Simulation summary

1. antipolar orthorhombic (Pbca) ZrO2 with Sr on 3.12% of the cation sites and W on 3.12% of the cation sites, stress-free, one quasi-random Zr30SrWO64 cell: HSE06 on r2SCAN+rVV10 geometries (remark: not checked against measurements) relative energy (polar Pca2_1 phase = 0) -7.5 meV per formula unit
2. dissociation of adsorbed SiH3Cl into SiH2Cl* and H* on the Co/Si-terminated (100) surface of CoSi at an EtCp precoverage of 1.9 nm⁻², surface cell area 1.56 nm²: rev-vdW-DF2 Si-H bond length in the transition state (breaking bond) 2.60 angstrom, absolute value of the transition-state imaginary frequency, frozen slab 460 cm⁻¹, Bader charge on the adsorbate in the transition state (net) -0.38 e, ZPVE correction to the forward barrier height -0.07 eV
3. initially bare Mo(100), after adsorbing 2.5 Br per nm², reaction Br(g) → Br(surface), 0.79 nm² cell: r2SCAN+rVV10 (remark: this method missed its lab check; r2SCAN+rVV10's magnetism here may be an artefact) average reaction energy from zero to this coverage -4.45 eV
4. a-SiO2 (4.1 OH/nm²), band of the antisymmetric C-H stretch of CH2 bonded to C and N (2 modes per cell) at the reacting site after the step O-H* + SiMe3(NEt2) → O-SiMe2(NEt2)* + CH4, cell area 1.5 nm²: rev-vdW-DF2 (remark: such values missed their lab check in r2SCAN+rVV10; one small patch, and a learned potential made the glass; the product may have lower forms) harmonic freq. (intensity-weighted avg.) 2964 cm⁻¹